Simulation summary

We ran harmonic transition-state theory on optB88-vdW//rev-vdW-DF2 on the reaction AlH(CH3)2F* + RuF4* → Al(CH3)2F* + RuHF4* on Al-terminated RuAl(100) (remark: the same calculation in rev-vdW-DF2 missed its lab check on barriers; the barrier may be too low, as DFT didn't follow the whole path; a much lower path may exist) and found that its log10 of the forward rate constant in s⁻¹ (200 °C, per site at unit coverages) is -0.9, its log10 of the forward rate constant in s⁻¹ (300 °C, per site at unit coverages) is 1.6, its log10 of the forward rate constant in s⁻¹ (400 °C, per site at unit coverages) is 3.3 and its log10 of the backward rate constant in s⁻¹ (300 °C, per site at unit coverages) is 6.6.
When gaseous GeCl3(NiPr2) (name: trichloro(diisopropylamino)germane) is calculated with B2GP-PLYP-D3(BJ)//ωB97X-D3(BJ) (remark: not checked against measurements), the vertical ionization energy is 8.61 eV, the adiabatic ionization energy is 8.09 eV, the adiabatic electron affinity is 1.25 eV and the anion vertical detachment energy is 2.94 eV.
We ran ωB97M-V//ωB97X-D3(BJ) on the gas-phase dissociation ZnMe(OPh)⁺ → ZnMe + OPh⁺ (remark: not checked against measurements) and found that its dissociation energy at 0 K is 4.18 eV.
When a regular C-C bond near the SiO2/4H-SiC interface (polar faces, model 4) (1.1 Å into the 4H-SiC from interface 1, the Si face, (0001), of 4H-SiC against SiO2, at a site bonded to 1 C + 3 Si, Fermi level at the VBM of 4H-SiC) is calculated with DFT (r2SCAN) (remark: one site in one model; not checked against measurements), the formation energy from the neutral site as built (charge 0) is 0.00 eV and the formation energy from the neutral site as built (charge -1) is 3.75 eV.
We ran B2GP-PLYP-D3(BJ)//ωB97X-D3(BJ) on the WF3⁺ + Cl + 2e⁻ channel in electron ionization of gaseous WF3Cl (remark: not checked against measurements; a ground state's spin is unsure) and found that its thermochemical threshold energy at 0 K is 12.32 eV.
We ran DFT (PBEsol) on the band of the O-H stretch of hydrogen-bonded OH bonded to Mo and Si (one mode per cell) at the reacting site after the step Mo(CO)6 → Mo(CO)5* + CO on low-cristobalite SiO2(101) (single-silanol coverage: 4.9 nm⁻²) (cell area 1.6 nm²) (remark: not checked against measurements; the product may have lower forms) and found that its infrared intensity (per cell, field normal to the surface) is 7.9 km/mol.
We ran LAK on r²SCAN geometries on an O atom (neighbours Zn at 1.94 Å (which has 5 O), Zn at 1.95 Å (4 O), In at 2.08 Å (4 O); 3.11 Å from the defect) at an O vacancy holding one H (charge 0; as H on metal; the missing O was bonded to 1 In, 1 Ga and 1 Zn; nearest metals Ga at 1.8 Å, In at 2.0 Å, Zn at 2.5 Å, Zn at 2.8 Å and Ga at 3.6 Å) in amorphous InGaZnO4 (remark: a learned potential made the glass; it may ionize in a larger cell; this form is never the stable one in HSE06) and found that its net s spin on the atom (in its PAW sphere) is 0.007 electrons and its net p spin on the atom (in its PAW sphere) is 0.092 electrons.
We ran DFT (r2SCAN) on an oxygen vacancy next to an oxygen vacancy in beta-Ga2O3 (at O sites with 3 Ga neighbors (average 1.91 Å) and 3 Ga neighbors (average 1.87 Å), spin moment 0 μB in the +2 charge state and 1 μB in the +1 charge state) (remark: one charge is never the lowest (negative U); from an extrapolated curve; such barriers missed their lab check, and real ones can be far lower) and found that its classical capture barrier from the configuration-coordinate curves (electron capture at charge +2) is 0.09 eV and its Marcus capture barrier (electron capture at charge +2) is 0.09 eV.
We ran HSE06 (partly with r²SCAN force constants) + T-matrix and Boltzmann transport on a lithium interstitial in Si (charge state +1, free-carrier scattering neglected, defect concentration 1 × 10²⁰ cm⁻³, T = 300 K, RTA) (remark: the same calculation in r2SCAN missed its lab check on dopants that give free carriers) and found that its phonon frequency (below which 50% of the heat is carried) is 2.3 THz and its phonon mean free path (below which 50% of the heat is carried) is 850 nm.
When gaseous Zn(OEt) (name: ethoxozinc) is calculated with ωB97X-D3(BJ), the Hirshfeld charge on the Zn atom is 0.35 e, the Hirshfeld charge on the ethoxo ligand is -0.35 e, the Hirshfeld spin population on the Zn atom is 0.85 and the Hirshfeld spin population on the ethoxo ligand is 0.15.
When dissociation of adsorbed Ir(cyclo[C(CHCH3)CHCHCHCH]) into Ir* and cyclo[C(CHCH3)CHCHCHCH]* on Ir(111) is calculated with rev-vdW-DF2, the Ir-C distance in the transition state (breaking bond) is 2.68 Å, the magnitude of the transition state's imaginary frequency (rigid slab) is 74 cm-1, the net Bader charge on the adsorbate in the transition state is -0.26 e and the zero-point correction to the forward barrier is -0.08 eV.
We ran r²SCAN on r²SCAN+rVV10 geometries on the reaction Si-OH + HF → Si-F + H2O of one molecule with one Si-OH bond in amorphous SiO2 network averaging 1/6 OH group per Si atom (model stoichiometry Si36O75H6) (single typical site, bond length 1.61 Å, target Si coordination: 4 O, leaving O coordination: 1 H and 1 Si, angle to the bond at O: 119°) (remark: the same calculation in r2SCAN+rVV10 missed its lab check on reaction energies; the glass is a bond-switching model) and found that its reaction energy (from the free gas and the empty glass, with the by-product removed to the gas, negative if favourable) is -0.33 eV.